According to DFT-r2SCAN, Cu2AgAsSO3 (space group Cm) has a mean bond length between the O site and its 4 nearest neighbours of 2.127 angstrom.